Calculated properties

We ran PBE0-D3(BJ)/SMD//B3LYP-D4 on the aqueous cleavage of the Si-Ge bond of SiH3-GeH3 (a cluster model of SiGe) by F⁻ (3 further explicit waters, etchant at 1 mol/L, associative path) (remark: this method missed its lab check) and found that its Gibbs energy of the product complex relative to the separated reactants (25 °C) is -6.8 kJ/mol. When the aqueous cleavage of the Al-O bond of Al(OH)2(H2O)-OSi(OH)3 (a cluster model of a silicate of Al) by acetic acid (3 further explicit waters, etchant at 1 mol/L, a path on which the metal first binds the new group) is calculated with ωB97M-V/SMD//B3LYP-D4 (remark: this method missed its lab check; includes the metal's uptake of water; the metal may hold too few waters; forms with a further bridge, which can be much lower, were left out), the Gibbs energy of the product complex relative to the separated reactants (25 °C) is 4.4 kJ/mol. We ran ωB97M-V/SMD//B3LYP-D4 on the aqueous cleavage of the Al-N bond of Al(OH)2(H2O)-NHAl(OH)2(H2O) (a cluster model of AlN) by HF2⁻ with NH4⁺ (3 further explicit waters, etchant at 1 mol/L, its parts already together, a path on which the metal first binds the new group) (remark: this method missed its lab check; includes the metal's uptake of water; the metal may hold too few waters; forms with a further bridge, which can be much lower, were left out) and found that its Gibbs energy of the product complex relative to the separated reactants (25 °C) is -101.5 kJ/mol. We ran LC-ωPBE-D3(BJ)/SMD//B3LYP-D4 on the breaking of the silicon-silicon bond in Si(OH)₃-SiH₃ (a molecular model of silicon) by the F⁻ ion in water (associative pathway, 6 additional explicit waters, etchant concentration 1 mol/L) (remark: this method missed its lab check) and found that its Gibbs energy of the product complex relative to the separated reactants (25 °C) is -80.8 kJ/mol. When the cleavage of the Ga–As bond by H₃PO₄ in water for the GaCl₂(H₂O)-AsH₂ cluster model of GaAs (3 additional explicit water molecules, 1 M etchant, pathway in which the metal first binds the incoming group) is calculated with r2SCAN-D4/SMD//B3LYP-D4 (remark: this method missed its lab check; includes the metal's uptake of water; the metal may hold too few waters), the Gibbs energy of the product complex relative to the separated reactants (25 °C) is -14.6 kJ/mol. When the Si–N bond-breaking reaction between OH⁻ and a cluster mimicking silicon nitride (Si(NH₂)₂F-NHSiH₃) under aqueous conditions (associative pathway, 2 additional explicit waters, etchant concentration 1 mol/L) is calculated with LC-ωPBE-D3(BJ)/SMD//B3LYP-D4 (remark: this method missed its lab check), the Gibbs energy of the product complex relative to the separated reactants (25 °C) is -28.2 kJ/mol. When the Al(OH)₂(H₂O)-SbH₂ + H₂O₂ reaction in water (Al–Sb bond oxidation, cluster model of AlSb) (stepwise oxidative pathway, 1 M etchant, 3 added explicit waters) is calculated with PBE0-D3(BJ)/SMD//B3LYP-D4 (remark: this method missed its lab check; includes the metal's uptake of water; the metal may hold too few waters), the Gibbs energy of the product complex relative to the separated reactants (25 °C) is -422.5 kJ/mol. When the aqueous etch step in which HF plus H₃O⁺ breaks the Si-O bond of Si(OH)F₂-OH (1 M pre-complexed etchant, +3 explicit H2O, associative route) is calculated with ωB97M-V/SMD//B3LYP-D4 (remark: this method missed its lab check), the Gibbs energy of the product complex relative to the separated reactants (25 °C) is 18.5 kJ/mol. When the aqueous cleavage of the Si-Si bond of SiH(OH)-SiH2 in the ring SiH(OH)(SiH2)3 (a cluster model of amorphous silicon) by HF2⁻ (associative pathway, 3 additional explicit waters, etchant concentration 1 mol/L) is calculated with ωB97M-V/C-PCM//B3LYP-D4 (remark: this method missed its lab check), the Gibbs energy of the product complex relative to the separated reactants (25 °C) is -147.1 kJ/mol. We ran ωB97M-V/C-PCM//B3LYP-D4 on the wet-chemical oxidation of silicon by an aqueous HCl/H₂O₂ mixture as modeled at the Si-Si bond of the Si(OH)₃-SiH₃ cluster (nonconcerted oxidation, 3 additional explicit H₂O, 1 M preformed etchant complex) (remark: this method missed its lab check) and found that its Gibbs energy of the product complex relative to the separated reactants (25 °C) is -544.7 kJ/mol. We ran ωB97M-V/C-PCM//B3LYP-D4 on the aqueous cleavage of the In-O bond of In(OH)2(H2O)-OZn(OH)(H2O)2 (a cluster model of an oxide of In, Ga, Zn or Sn, such as IGZO or ITO) by HCl (1 M pre-complexed etchant, +3 explicit H2O, new metal-ligand bond forms first) (remark: this method missed its lab check; includes the metal's uptake of water; the metal may hold too few waters; forms with a further bridge, which can be much lower, were left out) and found that its Gibbs energy of the product complex relative to the separated reactants (25 °C) is -65.2 kJ/mol. We ran r2SCAN-D4/SMD//B3LYP-D4 on the aqueous cleavage of the Si-O bond of SiF3-OB(OH)2 (a cluster model of borosilicate glass) by water (3 further explicit waters, in pure water, associative path) (remark: this method missed its lab check) and found that its Gibbs energy of the product complex relative to the separated reactants (25 °C) is -6.2 kJ/mol. When the aqueous oxidation of the Si-Si bond of Si(GeH3)(SiH3)(OH)-SiH3 (a cluster model of SiGe) by peracetic acid (stepwise oxidative pathway, 1 M etchant, 3 added explicit waters) is calculated with LC-ωPBE-D3(BJ)/SMD//B3LYP-D4 (remark: this method missed its lab check), the Gibbs energy of the product complex relative to the separated reactants (25 °C) is -497.0 kJ/mol. We ran ωB97M-V/C-PCM//B3LYP-D4 on the breaking of the Ge-Si bond in a cluster model of SiGe, Ge(SiH₃)(OH)₂-SiH₃, on reaction with OH⁻ in the aqueous phase (associative pathway, 3 additional explicit waters, etchant concentration 1 mol/L) (remark: this method missed its lab check) and found that its Gibbs energy of the product complex relative to the separated reactants (25 °C) is -22.6 kJ/mol. When OH⁻-induced Ge–Ge cleavage of Ge(GeH₃)₂(OH)-GeH₃ in water (cluster model for Ge) (associative pathway, 3 additional explicit waters, etchant concentration 1 mol/L) is calculated with ωB97M-V/SMD//B3LYP-D4 (remark: this method missed its lab check), the Gibbs energy of the product complex relative to the separated reactants (25 °C) is 17.6 kJ/mol. When the aqueous cleavage of the Si-O bond of Si(OH)3-OH by HF with acetic acid (3 further explicit waters, etchant at 1 mol/L, its parts already together, associative path) is calculated with ωB97M-V/C-PCM//B3LYP-D4 (remark: this method missed its lab check), the Gibbs energy of the product complex relative to the separated reactants (25 °C) is -3.0 kJ/mol.